Formula & Space group & Case & Functional & Remark & Result \\
\hline
[Ba(NH₃)(OH)(H₂O)₆]⁺(aq) & - & distorted dodecahedral, singlet & ωB97M-V/SMD//B3LYP-D4 with no outer waters & - & intrinsic atomic orbital charge on Ba 1.83 e; intrinsic atomic orbital charge on the ammonia ligand 0.03 e; intrinsic atomic orbital charge on the hydroxide ligand -0.82 e; mean intrinsic atomic orbital charge per water ligand -0.01 e; intrinsic atomic orbital charge on the most positive H 0.422 e \\
amorphous Ga-Zn oxide (Ga:Zn = 1:1) & - & O atom (bonded to 2 Ga and 2 Zn; 3.96 Å from the defect) at interstitial H (charge -1; as a hydroxyl; nearest metals Zn at 2.2 Å, Zn at 2.3 Å, Zn at 2.4 Å, Zn at 2.5 Å and Zn at 2.8 Å) & r2SCAN meta-GGA & such values missed their lab check; a learned potential made the glass; metals trap two of the electrons; includes a lasting rearrangement of the glass & quadrupole coupling C_Q of ¹⁷O -1.80 MHz; field-gradient asymmetry η 0.68 \\
a (100) superlattice of rutile TiO2 and HfO2 & - & 7 and 1 cation planes in turn, stress-free, space group P2/m, the ideal rutile cell's axes & DFT-LDA & not checked against measurements; the rutile cell can't hold a distortion that may lower it & lattice constant a 4.581 Å; lattice constant b 4.575 Å; lattice constant c 2.959 Å; volume per formula unit 31.01 Å³ \\
(11̄02) surface of α-Al₂O₃ with 1.6 HF per nm² adsorbed on the clean surface & - & surface unit cell of 1.22 nm² & r2SCAN+rVV10 & - & highest occupied level of the slab's upper half (relative to vacuum) -7.12 eV; lowest unoccupied level of the slab's upper half (relative to vacuum) -2.08 eV \\
lanthanum and tantalum co-doped o-HfO₂ (Pbcn), dopant contents 6.25% La and 6.25% Ta of cation sites & - & on a (001) polar-phase template at -2% epitaxial strain, in its own energetically favored orientation, one Hf₂₈La₂Ta₂O₆₄ quasirandom configuration & r2SCAN+rVV10 & - & effective coordination number of O 2.8; mean bond length of O 2.079 Å \\
anatase TiO2 & I41/amd & Sc on Ti's site, net spin 1 μB at charge 0 and 0 μB at charge -1 & HSE06 hybrid DFT & the same atoms are lower as another defect; the host also self-traps holes; from an extrapolated curve; such barriers missed their lab check, and real ones can be far lower & classical capture barrier from the configuration-coordinate curves (hole capture at charge -1) 0.04 eV; Marcus capture barrier (hole capture at charge -1) 0.06 eV \\
zinc-blende ZnS & F-43m & P on S's site, net spin 0 μB at charge +1 and 1 μB at charge 0 & HISS & - & mass-weighted displacement ΔQ between the charge states (+1/0) 10.16 amu^½ Å; largest displacement of an atom between the charge states (+1/0) 0.86 Å \\
Si3Ge (P-4m2) with O on 6.25% of the Ge sites (7.5×10²⁰ cm⁻³) & - & ordered alloy, periodic array of neutral dopants, at the undoped r2SCAN lattice, site symmetry mm2, no spin-orbit coupling & LAK on r2SCAN geometries & not checked against measurements & calculated mean energy of the impurity band in the gap (above the valence band edge) 0.83 eV; calculated bottom of the impurity band in the gap (above the valence band edge) 0.66 eV; calculated top of the impurity band in the gap (above the valence band edge) 1.12 eV; filling of the impurity band in the gap 0.0 %; share on O of the impurity band in the gap 2 %; share on O's neighbors of the impurity band in the gap 46 % \\
amorphous-phase Ga₂O₃ & - & Ga atom (neighbours O at 1.85, 1.87 and 1.87 Å; nearest metal Ga at 2.66 Å; 1.19 Å from the defect) with the most spin in its sphere at an O vacancy with one H 3.0 Å away (charge 0; as H on metal; the missing O was bonded to 3 Ga; the metals nearest to the vacant site are Ga at 1.2 Å, Ga at 1.8 Å, Ga at 2.5 Å, Ga at 3.1 Å and Ga at 3.2 Å) & HSE06 on r2SCAN geometries & not checked against measurements; a learned potential made the glass; this method's Ga and In couplings were 30 to 70% too small in two measured radicals; the isotropic part lacks core polarization; this form is never the stable one in HSE06 & isotropic ⁶⁹Ga hyperfine coupling 2330 MHz; principal ⁶⁹Ga hyperfine value (smallest in size) 2245 MHz; principal ⁶⁹Ga hyperfine value (middle in size) 2247 MHz; principal ⁶⁹Ga hyperfine value (largest in size) 2497 MHz \\
aqueous-phase reaction of HF plus HCl with the low-k SiCOH model cluster Si(CH₃)(OH)₂–OSi(OH)₃ that breaks the Si–O bond & - & 3 extra explicit H2O, [preassociated etchant] = 1 M, associative alternative to the lowest-energy path found & PBE0-D3(BJ)/SMD//B3LYP-D4 & this method missed its lab check & Gibbs energy barrier at 25 °C (largest rise from the reactants or any minimum reached first) 54.7 kJ/mol \\
amorphous In-Ga oxide (In:Ga = 3:1) & - & In atom (bonded to 7 O; 3.30 Å from the defect) at interstitial H (charge -1; as H on metal; nearest metals In at 1.7 Å, In at 2.0 Å, In at 3.0 Å, In at 3.3 Å and In at 3.4 Å) & r2SCAN meta-GGA & such values missed their lab check, which had only other elements; a learned potential made the glass; usually not the lowest form at this charge & quadrupole coupling C_Q of ¹¹⁵In -174 MHz; field-gradient asymmetry η 0.58 \\
third transition state for Si–N bond cleavage by aqueous H₂PO₄⁻ in the silicon nitride cluster model Si(NH₂)F₂-N(SiH₃)₂ & - & 3 further explicit waters, etchant at 1 mol/L, associative path; at this point: Si-O forms & ωB97M-V/SMD//B3LYP-D4 & - & Si-N Wiberg bond order (bond to the leaving group) 0.72; intrinsic atomic orbital charge on the central Si 1.89 e; intrinsic atomic orbital charge on the leaving N -1.33 e; Si-O Wiberg bond order (forming bond) 0.05 \\
formation of [Ti(C₂H₆O₇P₂)(H₂O)₄]⁺ from [Ti(H₂O)₆]³⁺ and C₂H₆O₇P₂²⁻ in aqueous solution with release of 2 H₂O & - & ligand, in any protonation state: 1-hydroxyethane-1,1-diphosphonate & r2SCAN-D4/SMD//B3LYP-D4 with no outer waters & the same calculation in ωB97M-V/SMD missed its lab check; the method's mean absolute error on like measurements is 10.1 log units & log10 of the binding constant at 25 °C 24.2 \\
zircon-type ZrSiO₄ & - & P–Al complex (P_Si–Al_Si), charge +1, spin 1/2, about Cs symmetry, nucleus: Si with 4 O at 1.62 to 1.63 Å, 3.54 Å from the atom with the most spin, mean of 2 alike & DD-PBE0 on HSE06 geometries & - & net spin on the atom (in its Voronoi cell) 0.000 electrons \\
Si–Si oxidation reaction between the ClO⁻ anion and the SiH(OH)₂–SiH₃ molecular cluster model of silicon in water & - & microsolvated by 3 additional waters, etchant at 1 mol L⁻¹, alternative to the lowest-energy path found, oxidation in a single step & DLPNO-CCSD(T)/CBS//B3LYP-D4 plus ωB97M-V/SMD solvation & this method missed its lab check; rough, as a constrained structure stands in for a saddle; only the oxidant's O transfer was searched, and its Cl transfer may be much faster & Gibbs energy barrier at 25 °C (largest rise from the reactants or any minimum reached first) 49.1 kJ/mol \\
Cu substituting for Si at the Σ3 (112)[1-10] symmetric tilt grain boundary in fluorite CoSi2 & - & substituting for Si 1.3 Å from the boundary plane, one solute atom per 1.04 nm² & r2SCAN meta-GGA & not checked against measurements & segregation energy from a substitutional site in bulk CoSi2 (negative if bound) -1.20 eV \\
O-deficient orthorhombic Pca2_1 ZrO₂ with uncompensated vacancies on 1.56% of the O sites & - & (001) film, biaxial strain of -2%, Zr₃₂O₆₃ cell, uniform switching where the spacer layers take over the polar role and vice versa & r2SCAN+rVV10 & not checked against measurements & switching barrier 43.8 meV per formula unit; energy of the reversed state relative to the start, with the dopants left in place 5.8 meV per formula unit; spontaneous polarization (half the charge switched along c) 61.0 μC/cm² \\
SiFCH₃* scission to SiCH₃* + F* on Si-terminated ZrSi₂ (021) (axis convention c < a < b) & - & - & harmonic transition-state theory on optB88-vdW//rev-vdW-DF2 & the same calculation in rev-vdW-DF2 missed its lab check on barriers; the barrier may be too low, as DFT didn't follow the whole path & log10 of the forward rate constant in s⁻¹ (200 °C) 7.1; log10 of the forward rate constant in s⁻¹ (300 °C) 8.0; log10 of the forward rate constant in s⁻¹ (400 °C) 8.7; log10 of the backward rate constant in s⁻¹ (300 °C, per site at unit coverages) 6.0 \\
Al(CH3CH(CH2)CH3)2Cp adsorbed on Al/Cu-terminated η2-CuAl(001) (axes b < c < a) & - & - & rev-vdW-DF2 & this method missed its lab check on binding energies; an adsorbate's ring lies on the surface, and has nearly left its metal & harmonic free energy of adsorption at 10 Pa (200 °C) -0.19 eV; harmonic free energy of adsorption at 10 Pa (300 °C) 0.15 eV; harmonic free energy of adsorption at 10 Pa (400 °C) 0.49 eV \\
rutile cell of 16 TiO₂ formula units in which 1 Gd and 1 Ta occupy Ti sites & - & lowest-energy config. found, zero-stress cell, s.g. Cm, ideal-rutile axes a ≤ b, monodomain, const. strain, 0 K & r2SCAN+rVV10 with PBEsol's Born charges and ε∞ & this method missed its lab check; the rutile cell can't hold a distortion that may lower it; a very soft mode makes the permittivity uncertain along one axis; functionals disagree on how polar it is; the cell is polar, so this may be a frozen ferroelectric's response; undoped rutile TiO2 comes out much too soft & mean static permittivity 282; static permittivity along a 279; static permittivity along b 279; static permittivity along c 288 \\
cobalt monosilicide (CoSi) & No. 198 & unsupported 1.75-nm-thick nanosheet with (100) faces, made, 32-atomic-layer slab, both sides Co/Si-terminated and cleaved 0.87 Å above the next Co/Si plane, top side covered by an ordered H overlayer (5.2 atoms nm⁻²), at 300 K, current parallel to the more conductive in-plane <100> axis, atomic-sphere projection & r2SCAN meta-GGA & magnetic here, unlike the bulk, perhaps spuriously; functionals differ widely on its moments & share of the ballistic conductance (layer 24 from the top, Co) 6.1 %; share of the ballistic conductance (layer 25 from the top, Co) 6.4 %; share of the ballistic conductance (layer 26 from the top, Si) 0.5 %; share of the ballistic conductance (layer 27 from the top, Si) 0.4 %; share of the ballistic conductance (layer 28 from the top, Co) 5.9 %; share of the ballistic conductance (layer 29 from the top, Co) 11.2 % \\
otherwise clean GaN(11-20) & - & reaction H2(g) + C2H5* → H* + C2H6(g) (exchange with a surface group; the molecule's H atom bonds to the surface group's C atom, and the rest of the molecule stays on the surface) at a surface Ga atom, a neighbouring N bears H, 1.14 nm² cell & HSE06-D3(BJ)//r2SCAN+rVV10 & not checked against measurements & adsorption energy before reaction (negative if bound) -0.21 eV; reaction energy (from the separated reactants to the separated products) 0.32 eV; reaction energy (from the separated reactants to the separated products, at the best site found) -0.27 eV; reaction energy (from the separated reactants to the adsorbed products, before desorption) -0.14 eV \\
H interstitial in amorphous In-Ga-Zn-O (In:Ga:Zn = 5:1:6) & - & model 7 (162 atoms/cell) & HSE06 + transition-state theory with r2SCAN prefactors & a learned potential made the glass; the activation energy is too high, to judge by measurements & log10 of the defect's diffusivity in cm²/s (at 200 °C, Fermi level at the conduction band minimum, with trapping at charge -1) -13.1 \\
m-hafnium oxide & - & O–W complex (Oᵢ–W_Hf), charge +1, spin 1/2, about C1 symmetry, nucleus: Hf with 8 O at 2.02 to 2.48 Å, 2.17 Å from the atom with the most spin & r2SCAN on HSE06 geometries & this charge is never the stable one & net spin on the atom (in its Voronoi cell) -0.013 electrons \\
vitreous ZnSnO₃ & - & reaction Zn-O + HF → Zn-F + H-O of one molecule with one Zn-O bond, at one 2 Å bond picked for a low transition state and for a low product, with the attacked Zn bonded to 4 O, and the leaving O to 1 Zn and 2 Sn at angles of 102° and 117° to the bond & r2SCAN+rVV10 & this method missed its lab check on reaction energies; a learned potential made the glass; other bonds change too; the search is unsure in glasses with a metal; the molecule falls apart with no barrier; the attacked bond doesn't fully break; includes a lasting rearrangement of the glass & reaction energy (from the free gas and the empty glass, negative if favourable) -1.72 eV \\
rhombohedral Sb2Te3 & R-3m & B on Te's site, on the 6c site with 3 Sb neighbours at a mean 3.00 Å, in the growth that favours it most, with chemical potentials relative to the elements of 0 eV for B and -0.22 eV for Te & r2SCAN+rVV10 with HSE06 band edges & an unsure finite-size correction; not checked against measurements & formation energy with Fermi level at valence band top (charge +1) 3.23 eV; formation energy with Fermi level at valence band top (charge -1) 2.65 eV; formation energy with Fermi level in mid gap 2.44 eV \\
vacant N site near the boundary between HfO₂ and GaN(0001) & - & depth 0.9 Å in GaN, interface 2 = N-polar (0001̄) GaN meeting HfO₂, 3 Ga + 1 Hf nearest neighbours & r2SCAN meta-GGA & one site in one model; a metastable level in HSE06; the same calculation in HSE06 missed its lab check & transition level above valence band of GaN (+1/0) 2.18 eV; transition level above valence band of GaN (0/-1) 2.08 eV \\
tungsten (W) & No. 223 & solute Ge atoms & optB86b-vdW on r2SCAN geometries & the same calculation in r2SCAN missed its lab check on differences between solutes & equilibrium activation energy of diffusion by vacancies, from its most stable site 5.86 eV \\
α-cristobalite SiO₂(101) surface with 4.9 single silanol groups per nm² & - & O atom (in C5H12CuNO; bonded to C and Cu; accepting an H bond from O) of the adsorbed product of the step O-H* + Cu(dmap)2 → O-Cu(dmap)* + Hdmap (dmap = 1-dimethylamino-2-propoxo), adsorption density 0.61 nm⁻² & r2SCAN on r2SCAN+rVV10 geometries & the product may have lower forms & Bader charge of O (ground state) -1.17 e; Bader charge of O (with the core hole, counting its charge) -0.71 e; adsorbate's gain of Bader electrons with the core hole (which overstates the charge transfer) 0.22 \\
Al(C₂H₅)₂Cl* on Al-terminated D0₂₃ (tI16) ZrAl₃(110) & - & - & optB88-vdW//rev-vdW-DF2 & the same calculation in rev-vdW-DF2 missed its lab check; some starts fell apart, so it may be short-lived & adsorption energy (negative if bound) -1.62 eV; formation energy (against Al(s), CH4(g), HCl(g) and H2(g)) -0.12 eV \\
borophosphosilicate glass with a 3:2:14 molar ratio of boron to phosphorus to silicon (model composition Si₂₈B₆P₄O₇₅) & - & reaction P=O + HCl → P(Cl)-OH of one molecule with one P=O bond, one reaction site chosen for a low transition state: 1.45 Å double bond, attacked P 4-fold coordinated by O, doubly bonded O coordinated to 1 P & transition-state theory on r2SCAN+rVV10 & not checked against measurements; the glass is a bond-switching model; the highest of 2 saddles; no tunnelling or back reaction & log10 of the prefactor in s⁻¹ (including the zero-point term, 25 °C) 10.7; log10 of the rate constant in s⁻¹ (once the molecule is beside the bond, 400 °C) 4.0; log10 of the rate per bond in s⁻¹ (in equilibrium with the gas at 1 bar, 400 °C) 0.3; log10 of the prefactor in s⁻¹ (including the zero-point term, 400 °C) 11.5; log10 of the rate constant in s⁻¹ (once the molecule is beside the bond, 900 °C) 7.5; log10 of the rate per bond in s⁻¹ (in equilibrium with the gas at 1 bar, 900 °C) 2.3 \\
hydrogen-passivated (2×1) reconstruction of the germanium (001) surface, outside the reaction site & - & reaction Cl* + H* → HCl(g) (recombinative desorption) at neighbouring atoms of two dimers in one row (Ge-Cl and Si-H), surface cell area 2.56 nm² & rev-vdW-DF2//r2SCAN+rVV10 & not checked against measurements & reaction energy (to the separated products) 2.29 eV \\